[PBEsol on HSE06 geometries] HfO₂ film on the Si(001) substrate, interstitial H (charge +1; 2.2 Å into the amorphous HfO2 from the interface; nearest its centre are H at 0.0 Å, O at 1.0 Å and O at 2.1 Å) in a stack (remark: atoms' shifts narrowly missed their lab check; one small model of the interface): initial-state O 1s binding-energy shift caused by the defect (one atom 1.0 Å from the defect's centre) = 1.59 eV, initial-state O 1s binding-energy shift caused by the defect (one atom 2.1 Å from the defect's centre) = 0.43 eV, initial-state O 1s binding-energy shift caused by the defect (one atom 2.5 Å from the defect's centre) = 0.31 eV, initial-state Hf 4f binding-energy shift caused by the defect (one atom 2.7 Å from the defect's centre) = 0.24 eV, initial-state Hf 4f binding-energy shift caused by the defect (one atom 2.8 Å from the defect's centre) = 0.50 eV, initial-state O 1s binding-energy shift caused by the defect (one atom 2.8 Å from the defect's centre) = 0.26 eV
[PBEsol ΔSCF on r2SCAN+rVV10 geometries] hydroxylated α-cristobalite SiO₂(101) (single silanols, 4.9 OH/nm²), Cl atom (in C2H5Cl2HfO2; bonded to Hf; one of 2 alike) of the adsorbed product of the step O-HfCl3* + glycol → O-HfCl2(OCH2CH2OH)* + HCl (earlier: HfCl4 binds at O-H and loses Cl as HCl), coverage 0.61 per nm² (remark: not checked against measurements; the product may have lower forms): core-level Cl 2p3/2 binding-energy shift (relative to Cl bonded to Hf in gaseous HfCl4) = -1.52 eV